First-principles data

Q: What does mBEEF give for monoclinic Hf2Zr3TiFeSe2 (Cm) (remark: doubtful: it includes the strain energy of another functional's geometry)?
A: The energy of mixing from Hf3Zr3FeSe2 and Zr3Ti3FeSe2 in the P31m structure is 16.86 meV/atom.